DFT results

Task: estimate the rev-vdW-DF2 result for the reaction N2H4* → NH2NH* + H* on Ru(0001) precovered with 11.8 F per nm² (1.02 nm² cell) (remark: this method missed its lab check on clean surfaces' barriers; the barrier may be too high, as the path starts above the reactants' lowest state).
Answer: activation barrier from the adsorbed reactant 2.31 eV, reverse activation barrier from the separately adsorbed products 1.27 eV and energy of the transition state less that on the clean surface, both relative to the gas 0.09 eV

Task: estimate the r2SCAN+rVV10//rev-vdW-DF2 result for the reaction Rh(EtCp)(cod)* → Rh(cod)* + (EtCp)* on Rh(111) precovered with 10.2 H per nm² (1.57 nm² cell, cod: 1,5-cyclooctadiene) (remark: the same calculation in rev-vdW-DF2 missed its lab check on clean surfaces' barriers; the path may rise further; only an estimate, as no saddle converged; the slab's lower magnetic state isn't used).
Answer: activation barrier from the adsorbed reactant 0.39 eV

Task: estimate the optB88-vdW//rev-vdW-DF2 result for the decomposition of surface-bound HCOOH to surface-bound COOH and H on Ir(111) with 3.9 coadsorbed CO per nm² (1.03 nm² surface supercell) (remark: the same calculation in rev-vdW-DF2 missed its lab check on clean surfaces' barriers).
Answer: activation barrier from the adsorbed reactant 0.85 eV, reverse activation barrier from the separately adsorbed products 1.24 eV and energy of the transition state less that on the clean surface, both relative to the gas 0.20 eV

Q: What does r2SCAN+rVV10//rev-vdW-DF2 give for the reaction (Cp)* → cyclo[CCHCHCHCH]* + H* on Al/Cu-terminated θ-CuAl2(101) (remark: the same calculation in rev-vdW-DF2 missed its lab check)?
A: The activation barrier from the adsorbed reactant is 1.49 eV.

Q: What does optB88-vdW//rev-vdW-DF2 give for the reaction AlH2(N(CH3)3)* → AlH2* + N(CH3)3* on Al/Cu-terminated η2-CuAl(001) (axes b < c < a) (remark: the same calculation in rev-vdW-DF2 missed its lab check)?
A: The activation barrier from the adsorbed reactant is 0.81 eV.

Q: What does r2SCAN+rVV10//rev-vdW-DF2 give for the reaction SiH2I2* → SiH2I* + I* on Si-terminated tetragonal MoSi2(112) precovered with 4.0 PF3 per nm² (1.24 nm² cell) (remark: the same calculation in rev-vdW-DF2 missed its lab check on clean surfaces' barriers; the surface itself rearranges; the layer rearranges into a lower form than its reference; an adsorbed state may be short-lived; the layer has a lower arrangement that the search missed; counts from the reactant's rearranged layer; the top may be too high, as its layer is in a higher form than the reactant's; the search may have missed a lower arrangement of the layer; only an estimate, as no saddle converged)?
A: The activation barrier from the adsorbed reactant is 0.24 eV.

Task: estimate the r2SCAN+rVV10//rev-vdW-DF2 result for the reaction Hf(CH3)(NH2)Cp2* → Hf(NH2)Cp2* + CH3* on Hf/N-terminated HfN(100) (remark: the same calculation in rev-vdW-DF2 missed its lab check).
Answer: activation barrier from the adsorbed reactant 0.59 eV

Q: What does r2SCAN+rVV10//rev-vdW-DF2 give for the reaction NiCp(NO)* → Ni(NO)* + (Cp)* on Si-terminated NiSi2(111) precovered with 5.2 I per nm² (1.15 nm² surface supercell) (remark: the same calculation in rev-vdW-DF2 missed its lab check on clean surfaces' barriers; an adsorbed state may be short-lived)?
A: The activation barrier from the adsorbed reactant is 0.79 eV.

Task: estimate the optB88-vdW//rev-vdW-DF2 result for the surface reaction CH2OH* → CH2* + OH* on the Si termination of HfSi(210) indexed with b < c < a (remark: the same calculation in rev-vdW-DF2 missed its lab check).
Answer: activation barrier from the adsorbed reactant 0.32 eV

Q: What does RPBE//rev-vdW-DF2 give for the reaction SiH(CH3)3* → SiH(CH3)2* + CH3* on Mo(110) precovered with 4.5 N(CH3)2 per nm² (1.12 nm² cell) (remark: the layer rearranges into a higher form than its reference, and a lower one may exist; the barrier may be too low, as DFT didn't follow the whole path; the reactant is unbound in this method, so this means little)?
A: The activation barrier from the adsorbed reactant is 2.87 eV.

Q: What does RPBE//rev-vdW-DF2 give for the reaction Ti(CH3)Cl3* → TiCl3* + CH3* on Al-terminated γ-TiAl(110) precovered with 17.5 Al per nm² (1.37 nm² surface supercell) (remark: the path may rise further; only an estimate, as no saddle converged; the reactant is unbound in this method, so this means little)?
A: The activation barrier from the adsorbed reactant is 0.15 eV.

Q: What does r2SCAN+rVV10//rev-vdW-DF2 give for the surface reaction Si3H8* → SiH3SiHSiH3* + H* on silicon-terminated Mo3Si(110) precovered with 3.7 PF3/nm² (1.35 nm² surface supercell) (remark: the same calculation in rev-vdW-DF2 missed its lab check on clean surfaces' barriers; the layer rearranges into a higher form than its reference, and a lower one may exist; the barrier may be too high, as the path starts above the reactants' lowest state)?
A: The activation barrier from the adsorbed reactant is 0.86 eV and the reverse activation barrier from the separately adsorbed products is 0.90 eV.

Task: estimate the optB88-vdW//rev-vdW-DF2 result for SiH3N(CH3)2* → SiH2N(CH3)2* + H* over RuSi(110) in the CsCl structure type, Ru/Si-terminated, carrying 6.2 CO/nm² (0.97 nm² surface supercell) (remark: the same calculation in rev-vdW-DF2 missed its lab check on clean surfaces' barriers; the surface itself rearranges; an adsorbed state may be short-lived).
Answer: activation barrier from the adsorbed reactant 0.61 eV

Task: estimate the optB88-vdW//rev-vdW-DF2 result for the reaction Co(tmeda)Cl2* → Co(CH3N(CH3)CH2CHN(CH3)CH3)Cl2* + H* on Si-terminated CoSi2(111) precovered with 6.1 I per nm² (1.49 nm² cell, tmeda: tetramethylethylenediamine) (remark: the same calculation in rev-vdW-DF2 missed its lab check on clean surfaces' barriers; an adsorbed state may be short-lived; the barrier may be too high, as the path starts above the reactants' lowest state; the layer rearranges into a higher form than its reference, and a lower one may exist; the search may have missed a lower arrangement of the layer).
Answer: activation barrier from the adsorbed reactant 2.63 eV

Q: What does optB88-vdW//rev-vdW-DF2 give for the elementary step Al(CH3)2ClI* → Al(CH3)2I* + Cl* on D0₂₃-type ZrAl3(110) with Al termination (remark: the same calculation in rev-vdW-DF2 missed its lab check)?
A: The activation barrier from the adsorbed reactant is 0.60 eV.

Task: estimate the r2SCAN+rVV10//rev-vdW-DF2 result for the reaction SiH2Cl2* → SiHCl2* + H* on Si-terminated PtSi(011) (axes b < a < c) precovered with 3.8 CH3 per nm² (1.58 nm² surface supercell) (remark: the same calculation in rev-vdW-DF2 missed its lab check on clean surfaces' barriers).
Answer: activation barrier from the adsorbed reactant 0.25 eV, reverse activation barrier from the separately adsorbed products 1.81 eV, energy of the transition state relative to the gas-phase reactant -0.20 eV and energy of the transition state less that on the clean surface, both relative to the gas -0.10 eV